Simulation summary

compound	symmetry	case	method	remark	result
Ca2Pd2Bi	-	(100) slab, about 8 Å thick (on the ordered crystal's own axes), with Sr for the outermost Ca	MS1	doubtful	density of states within about 0.2 eV of the Fermi level 0.380 states/eV per atom
YCuIn(10-10)	P-62m	6.4 Å film	PET-MAD-S 1.6 (machine-learned potential)	-	surface energy 1.42 J/m²
Zn4S2SeTe	P3m1	neutral Zn vacancy defect (Vac_Zn) (site 1 of 8), 48-atom cell	r²SCAN	-	mean outward shift of the defect site's first shell of neighbours 0.004 Å; largest shift of a host atom 0.191 Å
TiMnRuSi	F-43m	neutral interstitial C (C_i), 32-atom cell, from the pure elements	r²SCAN	-	formation energy 1.22 eV
Fr2NbBr6(110)	Fm-3m	11.4 Å film	r²SCAN	-	mean distance to the nearest neighbour 2.853 Å; distance between the film's outermost nuclei 11.36 Å; shortest distance between two atoms 2.548 Å
Ta4Pd(010)	Fmmm	4.5 Å film	HSE	-	calculated band gap 0.00 eV
Cd3Zn2S2Se3	Cm	As incorporated on the Se sublattice (As_Se) (next to 1 Cd and 3 Zn), 1 in 9	HSE	doubtful: it includes the strain energy of another functional's geometry	substitution energy 2.52 eV
Rb2KPdF6	I4/m	-	GGA-PBEsol	-	density of states within about 0.4 eV of the Fermi level 0.303 states/eV per atom